Computed values

| formula | system | method | remark | result |
|---|---|---|---|---|
| interstitial H in amorphous In-Zn oxide (In:Zn = 1:2) | Fermi level at the conduction band minimum, against ½H2 | HSE | a learned potential made the glass; the activation energy is too high, to judge by measurements | σ(E_f,min + Em,LR) over samples, q = +1 0.09 eV |
| O-vacancy defect in amorphous In₂O₃ | electron chemical potential at the CBM, ½O₂ as the reservoir | HSE | a learned potential made the glass; not checked against measurements | σ(E_f,min + Em,LR) over samples, q = +2 0.28 eV |
| oxygen vacancy in 1:4:1 amorphous In-Ga-Zn oxide (In:Ga:Zn cation ratio) | electron chemical potential at the CBM, ½O₂ as the reservoir | HISS | a learned potential made the glass; not checked against measurements | σ(E_f,min + Em,LR) over samples, q = +2 0.36 eV |
| an O vacancy in amorphous InGaZnO4 of low density (5.53 g/cm³) | Fermi level at the conduction band minimum, against ½O2 | HSE06 (relaxed in HSE06) | a learned potential made the glass; not checked against measurements | σ(E_f,min + Em,LR) over samples, q = +2 0.14 eV |
| hydrogen interstitial (H_i) in amorphous In-Zn oxide with In:Zn = 1:3 | electron chemical potential at the CBM, ½H₂ as the reservoir | r²SCAN | a learned potential made the glass; the activation energy is too high, to judge by measurements | σ(E_f,min + Em,LR) over samples, q = +1 0.10 eV |
| a-In-Ga-Zn-O (In:Ga:Zn = 10:1:1) containing an H_i defect | electron chemical potential at the CBM, ½H₂ as the reservoir | HISS | a learned potential made the glass; the activation energy is too high, to judge by measurements | σ(E_f,min + Em,LR) over samples, q = +1 0.07 eV |
| hydrogen interstitial (H_i) in amorphous Ga-Zn oxide with Ga:Zn = 5:1 | electron chemical potential at the CBM, ½H₂ as the reservoir | HSE06 (relaxed in HSE06) | a learned potential made the glass; the activation energy is too high, to judge by measurements | σ(E_f,min + Em,LR) over samples, q = +1 0.14 eV |
| V_O in a-Ga-Zn-O (Ga:Zn = 2:1) | electron chemical potential at the CBM, ½O₂ as the reservoir | DD-PBE0 | a learned potential made the glass; not checked against measurements | σ(E_f,min + Em,LR) over samples, q = +2 0.18 eV |
| V_O in a-In-Ga-O (In:Ga = 3:1) | electron chemical potential at the CBM, ½O₂ as the reservoir | r²SCAN | a learned potential made the glass; not checked against measurements | σ(E_f,min + Em,LR) over samples, q = +2 0.19 eV |
| oxygen vacancy in 3:1:2 amorphous In-Ga-Zn oxide (In:Ga:Zn cation ratio) | electron chemical potential at the CBM, ½O₂ as the reservoir | r²SCAN | a learned potential made the glass; not checked against measurements | σ(E_f,min + Em,LR) over samples, q = +2 0.23 eV |
| interstitial H in amorphous In-Zn oxide (In:Zn = 2:1) | Fermi level at the conduction band minimum, against ½H2 | HSE06 (relaxed in HSE06) | a learned potential made the glass; the activation energy is too high, to judge by measurements | σ(E_f,min + Em,LR) over samples, q = +1 0.06 eV |
| oxygen vacancy in 1:2:1 amorphous In-Ga-Zn oxide (In:Ga:Zn cation ratio) | electron chemical potential at the CBM, ½O₂ as the reservoir | HSE | a learned potential made the glass; not checked against measurements | σ(E_f,min + Em,LR) over samples, q = +2 0.33 eV |
| a-In-Ga-Zn-O (In:Ga:Zn = 4:1:1) containing an H_i defect | electron chemical potential at the CBM, ½H₂ as the reservoir | HSE | a learned potential made the glass; the activation energy is too high, to judge by measurements | σ(E_f,min + Em,LR) over samples, q = +1 0.07 eV |
| a-In-Ga-Zn-O (In:Ga:Zn = 2:3:1) containing an H_i defect | electron chemical potential at the CBM, ½H₂ as the reservoir | DD-PBE0 | a learned potential made the glass; the activation energy is too high, to judge by measurements | σ(E_f,min + Em,LR) over samples, q = +1 0.14 eV |
| hydrogen interstitial (H_i) in amorphous Ga-Zn oxide with Ga:Zn = 1:5 | electron chemical potential at the CBM, ½H₂ as the reservoir | DD-PBE0 | a learned potential made the glass; the activation energy is too high, to judge by measurements | σ(E_f,min + Em,LR) over samples, q = +1 0.10 eV |
| interstitial H in amorphous Ga2O3 | Fermi level at the conduction band minimum, against ½H2 | HSE06 (relaxed in HSE06) | a learned potential made the glass; the activation energy is too high, to judge by measurements | σ(E_f,min + Em,LR) over samples, q = +1 0.08 eV |